Computed values

## SnO2 (P42/mnm) with Cl on 1.56% of the O sites (8.6×10²⁰ cm⁻³), periodic array of neutral dopants, at the undoped r2SCAN lattice, site symmetry mm2, no spin-orbit coupling
TASK on r2SCAN geometries results
remark: the same calculation in HSE06 missed its lab check; another form is close in energy, and other methods may prefer it
optical effective mass along c (undoped host with as many electrons in rigid bands): 0.343 m_e
optical effective mass perpendicular to c (undoped host with as many electrons in rigid bands): 0.415 m_e

## amorphous TiO2 with 4.1 OH per nm², bis(ethylcyclopentadienyl)ruthenium adsorbed on a full inhibitor layer of 3-hexyne (bound by hexyne + H* → C6H11*; 2.7 per nm²), less one molecule per cell,, 1.46 nm² cell
transition-state theory on optB88-vdW//r2SCAN+rVV10 results
remark: not checked against measurements; one patch of a glass that a learned potential made; with estimated vibrations
Arrhenius activation energy of molecular desorption (250 °C): 1.27 eV
log10 of the rate constant of molecular desorption in s⁻¹ (150 °C): 3.1
log10 of the rate constant of molecular desorption in s⁻¹ (250 °C): 6.0
log10 of the rate constant of molecular desorption in s⁻¹ (350 °C): 8.0